| Compound | System | Functional | Remark | Result |
|---|---|---|---|---|
| β-ZrF4(100) | ligand transfer F* + SiCl4 → Cl* + SiFCl3, which hands Cl to a top Zr atom (originally bonded to 6 F; already with 2 Cl in place of as many F), 1.54 nm² cell | RPBE//r²SCAN+rVV10 | not checked against measurements; other bonds change too | overall reaction energy, separated reactants to separated products -0.19 eV |
| reaction step RuCl2(CO)3* + Al(CH3CH(CH2)CH3)2* → RuCl(CO)3* + Al(CH3CH(CH2)CH3)2Cl* on RuAl(110) with both Al and Ru in the terminating layer | - | rev-vdW-DF2 | this method puts whole depositions too far uphill | ΔEr (each adsorbed species calculated separately) -0.91 eV |
| amorphous SiO_x network with stoichiometry x = 1.75 (represented by Si40O70) | reaction Si-O + HCl → Si-Cl + H-O of one molecule with one Si-O bond, at one 1.65 Å bond picked for a low transition state, with the attacked Si bonded to 3 O and 1 Si, and the leaving O to 2 Si at an angle of 146° to the bond | PBE0-D3(BJ) on r²SCAN+rVV10 geometries | the same calculation in r2SCAN+rVV10 missed its lab check on reaction energies; the glass is a bond-switching model | product-state energy with the free molecule plus empty glass as the zero of energy (negative = more stable) -0.05 eV |
| Si(001)-(2×1) with no spectator adsorbates around the reaction site | reaction F* + H* → HF(g) (recombinative desorption) at facing atoms of two dimer rows (Si-F and Ge-H), 2.36 nm² cell | HSE06-D3(BJ)//r²SCAN+rVV10 | not checked against measurements; a bare dimer is flat rather than buckled in some state; a state with two lone dangling bonds may have a lower, spin-polarized form | reaction energy with products at infinite separation 2.23 eV |
| GaF3(01-12) at its fivefold site | ligand transfer F* + HBr → Br* + HF, which hands Br to a top Ga atom (originally bonded to 5 F), 2.01 nm² cell | ωB97M-V//r²SCAN+rVV10 | not checked against measurements | overall reaction energy, separated reactants to separated products -0.26 eV; energy of reaction from the isolated reactants to the adsorbed products, without desorption -1.55 eV; desorption energy (E_des) of the gas-phase product 1.29 eV |
| the reaction CH3O* → CH3* + O* on Hf/N-terminated HfN(100) | - | optB88-vdW//rev-vdW-DF2 | not checked against measurements | ΔEr (each adsorbed species calculated separately) -0.63 eV |
| amorphous Hf2Si2O5N2 | reaction Hf-O + NH3 → Hf-NH2 + H-O of one molecule with one Hf-O bond, at one 2.02 Å bond picked for a low transition state, with the attacked Hf bonded to 6 O, and the leaving O to 2 Hf at an angle of 104° to the bond | r²SCAN on r²SCAN+rVV10 geometries | the same calculation in r2SCAN+rVV10 missed its lab check on reaction energies; a learned potential made the glass; other bonds change too; the search is unsure in glasses with a metal; includes a lasting rearrangement of the glass | product-state energy with the free molecule plus empty glass as the zero of energy (negative = more stable) -0.69 eV |
| surface reaction SiCH3* + H* → CH4* + Si* on the Co/Si-terminated CoSi2(110) surface | - | r²SCAN+rVV10//rev-vdW-DF2 | not checked against measurements | ΔEr (each adsorbed species calculated separately) 0.87 eV |
| RhO2* dissociation to RhO* + O* at the (100) surface of rhodium | - | optB88-vdW//rev-vdW-DF2 | this method puts whole depositions too far uphill | ΔEr (each adsorbed species calculated separately) 0.12 eV |
| monolayer MoS2, with one top S in 16 missing | reaction AlMe3 → AlMe2* + Me* (dissociative adsorption), 1.40 nm² cell | rev-vdW-DF2//r²SCAN+rVV10 | not checked against measurements; the path was followed in a higher electronic state | ΔE_rxn from the separated reactants to the product 0.79 eV |
| scission of surface-bound CH2C(O)CC(CH)O into surface-bound CH2C(O)CCO and CH on Ir(211) predosed with O to 3.7 atoms/nm² | 1.09 nm² cell | rev-vdW-DF2 | not checked against measurements | ΔEr (each adsorbed species calculated separately) -0.02 eV |
| α-cristobalite SiO2(101) with 4.9 single silanols per nm² | reaction O-SiMe(OMe)2* + O3 → O-Si(OMe)2(OOOMe)* (oxidant's insertion; following O-H* + SiMe(OMe)3 → O-SiMe(OMe)2* + MeOH; the grafted Si is bonded to one O of the surface), 1.63 nm² cell | RPBE//r²SCAN+rVV10 | not checked against measurements; other bonds change too | ΔE_rxn from the separated reactants to the product -1.84 eV |
| bare AlN(10-10) slab | etch step SOCl2(g) → Cl (on 1 Al) + SOCl (on 1 Al and 1 N), with the surface's Al-N formed, and Al-N parted (SOCl2 breaking its S-Cl bond), 0.93 nm² cell | rev-vdW-DF2//r²SCAN+rVV10 | not checked against measurements; a lower product lies off this path; crowded by its periodic images | reaction energy ΔEr (product relative to isolated reactants) -4.51 eV |
| methylated silica glass (SiCOH) with three Si atoms per methyl group (simulation cell Si30C10O55H30) | reaction Si-O + H2S → Si-SH + H-O of one molecule with one Si-O bond, at one 1.63 Å bond picked for a low transition state, with the attacked Si bonded to 4 O, and the leaving O to 2 Si at an angle of 126° to the bond | r²SCAN on r²SCAN+rVV10 geometries | the same calculation in r2SCAN+rVV10 missed its lab check on reaction energies; the glass is a bond-switching model | product-state energy with the free molecule plus empty glass as the zero of energy (negative = more stable) 0.84 eV |
| dissociation of adsorbed CCCHCC into adsorbed CCCCC and H on Al/Co-terminated CoAl(110) with 3.3 preadsorbed I atoms per nm² | 0.91 nm² cell | r²SCAN+rVV10//rev-vdW-DF2 | not checked against measurements; the slab's lower magnetic state isn't used | ΔEr (each adsorbed species calculated separately) 0.50 eV |
| Al(C2H5)(CH3)* → Al(CH3)* + C2H5* on D0₂₃ ZrAl3(110) (Al-terminated) | - | r²SCAN+rVV10//rev-vdW-DF2 | this method puts whole depositions too far uphill | ΔEr (each adsorbed species calculated separately) -0.26 eV |